Rh3Sn (Pm-3m) by rev-vdW-DF2 -> mean atomic volume 15.2 A^3/atom
EuRhSi (P4/nmm) by optPBE-vdW -> mean atomic volume 20.6 A^3/atom
Cl3F (Cmc21), at 8 gigapascals by PBEsol+D3 -> mean atomic volume 16.6 A^3/atom
Ga3AlSb2As2 (Pm) by LDA -> mean atomic volume 25.0 A^3/atom
ScAg3As2O8 (C2/m), +3% uniaxial strain along [010] by r2SCAN+D3(BJ)-ATM+SOC -> mean atomic volume 13.4 A^3/atom
barium manganese cobalt phosphide (BaMnCoP2) (I-4m2) by MS0 (remark: doubtful: a missing or small moment may come from starting with too little spin, or none) -> mean atomic volume 17.8 A^3/atom
calcium pyrovanadate (Ca2V2O7) (C2/m) by PET-OMAD-S (machine-learned potential) -> mean atomic volume 14.6 A^3/atom
MoAu5 intermetallic (P2/m) by HSE06 -> mean atomic volume 17.7 A^3/atom